{"formula": "LuScO2", "sg": "R-3m", "case": "(11-20) slab, slab thickness = 8.6 Å", "xc": "r²SCAN+rVV10", "surface energy per unit area [J m⁻²]": 1.4}
{"formula": "Ag3Cu", "sg": "R-3m", "case": "(11-20) surface, 4.2 Å film", "xc": "PBEsol", "surface energy per unit area [J m⁻²]": 1.3}
{"formula": "MgHg2Zn2Te5", "sg": "R3m", "case": "(11-20) slab, slab thickness = 6.7 Å", "xc": "PET-OMAD-S (machine-learned potential)", "surface energy per unit area [J m⁻²]": 0.3}
{"formula": "CdHg2Zn2Se5", "sg": "I-4m2", "case": "(100) surface, 8.3 Å film", "xc": "Stillinger-Weber (force field)", "surface energy per unit area [J m⁻²]": 0.7}
{"formula": "BaAg4Sb2", "sg": "P42/mnm", "case": "(100) slab, slab thickness = 4.2 Å", "xc": "HISS", "remark": "doubtful: it includes the strain energy of another functional's geometry", "surface energy per unit area [J m⁻²]": 0.6}
{"formula": "NaFeO6I", "sg": "P312", "case": "(11-20) slab, slab thickness = 5.0 Å", "xc": "HSE06", "remark": "doubtful: it includes the strain energy of another functional's geometry", "surface energy per unit area [J m⁻²]": 0.7}
{"formula": "RuIr8", "sg": "I4/mmm", "case": "(110) slab, slab thickness = 5.7 Å", "xc": "SevenNet-0 (machine-learned potential)", "surface energy per unit area [J m⁻²]": 3.0}
{"formula": "MgCu2SiS4", "sg": "I-42m", "case": "(100) slab, slab thickness = 10.8 Å", "xc": "HSE06", "surface energy per unit area [J m⁻²]": 1.0}
{"formula": "Ba5Ca", "sg": "P4/mmm", "case": "(110) surface, 10.3 Å film", "xc": "r²SCAN", "surface energy per unit area [J m⁻²]": 0.4}
{"formula": "W2Co3Ni3", "sg": "R32", "case": "(10-10) slab, slab thickness = 5.8 Å", "xc": "PBEsol", "surface energy per unit area [J m⁻²]": 3.0}
{"formula": "CaPtGa", "sg": "P-6m2", "case": "(11-20) surface, 4.3 Å film", "xc": "PET-MAD-S 1.6 (machine-learned potential)", "surface energy per unit area [J m⁻²]": 1.0}
{"formula": "BaTiV2O8", "sg": "P-3m1", "case": "(10-10) surface, 4.8 Å film", "xc": "SevenNet-0 (machine-learned potential)", "surface energy per unit area [J m⁻²]": 1.3}
{"formula": "TiNbMo", "sg": "P3m1", "case": "(11-20) slab, slab thickness = 11.2 Å", "xc": "HSE06", "remark": "doubtful: it includes the strain energy of another functional's geometry", "surface energy per unit area [J m⁻²]": 2.4}
{"formula": "Mg6Sn5Bi", "sg": "Immm", "case": "(001) surface, 14.5 Å film", "xc": "r²SCAN+D3(BJ)", "remark": "doubtful: the cells may differ in a second way, such as a distortion that only some of them made, so their differences needn't come from the stated change", "surface energy per unit area [J m⁻²]": 0.7}
{"formula": "MgTe", "sg": "Pmmn", "case": "(010) surface, 14.0 Å film", "xc": "SCAN+rVV10", "remark": "doubtful: it includes the strain energy of another functional's geometry", "surface energy per unit area [J m⁻²]": 0.3}
{"formula": "BeCN2", "sg": "I-42d", "case": "(110) slab, slab thickness = 13.6 Å", "xc": "MACE-MPA-0+D3(BJ) (machine-learned potential)", "surface energy per unit area [J m⁻²]": 0.2}